Computed values

Formula; Symmetry; experiment; Method; Result
BaAlGeH; #156; -; r²SCAN+rVV10; "crystal density 4.65 g/cm^3; decomposition energy (negative if stable) -94 meV per atom; cohesive energy Ec 3.75 eV per atom"
Zr2Ir2Cd; #71; -; DFT-r2SCAN; "crystal density 11.94 g/cm^3; decomposition energy (negative if stable) 123 meV per atom; cohesive energy Ec 5.99 eV per atom; DOS(EF) 0.64 per eV per atom"
ScZrAu2; #6; -; DFT-r2SCAN; "crystal density 10.90 g/cm^3; decomposition energy (negative if stable) 12 meV per atom; cohesive energy Ec 4.86 eV per atom; DOS(EF) 0.64 per eV per atom"
ThMg2Sn2; #123; -; DFT-r2SCAN; "crystal density 6.72 g/cm^3; cohesive energy Ec 3.52 eV per atom; DOS(EF) 0.319 per eV per atom"
ThMg2Ge2; #123; -; DFT-r2SCAN; "crystal density 6.60 g/cm^3; decomposition energy (negative if stable) 49 meV per atom; cohesive energy Ec 3.95 eV per atom; DOS(EF) 0.32 per eV per atom"
D022-scandium trialuminide; #139; ScAl3 (Pm-3m): density = 3.032 g/cm³ (X-ray density); r²SCAN+rVV10; "crystal density 2.99 g/cm^3; decomposition energy (negative if stable) 106 meV per atom; cohesive energy Ec 4.24 eV per atom; DOS(EF) 0.47 per eV per atom"
HfAu2Zn; Fm-3m; -; r²SCAN+rVV10; "crystal density 15.36 g/cm^3; decomposition energy (negative if stable) 12 meV per atom; cohesive energy Ec 4.46 eV per atom; DOS(EF) 0.37 per eV per atom"
BaGaSiH; #156; -; r²SCAN+rVV10; "crystal density 4.79 g/cm^3; decomposition energy (negative if stable) -16 meV per atom; cohesive energy Ec 3.65 eV per atom"
Ga27GeAs26; F-43m; -; DFT-r2SCAN; "crystal density 5.27 g/cm^3; decomposition energy (negative if stable) 9 meV per atom; cohesive energy Ec 3.30 eV per atom; DOS(EF) 0.14 per eV per atom"